HSE06 (relaxed in HSE06) run on O2 interstitial in amorphous InGaZnO4 with a low mass density of 5.53 g cm⁻³, site beside a cavity, triplet O2 when q = 0, no metal–O bond at either end (remark: a learned potential made the glass; not checked against measurements, and a related check on crystals missed; one site in one model; includes a lasting rearrangement of the glass) finished: effective correlation energy U = 0.04 eV